Calculated properties

Formula	Space group	lab value	Method	Result
wurtzite CuH	-	bulk modulus = 72.5 GPa (298 K, DAC XRD compression)	PBEsol, Reuss's bound at 300 K, on the crystal relaxed again in that	bulk modulus 111 GPa
BaTi4O9	Pmmn, #59	static permittivity = 37 (microwave substrate)	BLYP	static dielectric constant 74.3
2-MnP4	-	-	PBE	formation energy -0.39 eV per atom
CsCl-type CsBr	-	longitudinal speed of sound = 2.478 km/s (CsCl type, single crystal, 298 K, Hill average of single-crystal constants, ultrasonic pulse), transverse speed of sound = 1.393 km/s (CsCl structure, polycrystal, derived from elastic constants and density, VRH average), Debye temperature = 145 K (single crystal)	BEEF-vdW	longitudinal speed of sound 2.20 km/s; transverse speed of sound 1.25 km/s; Debye temperature 114 K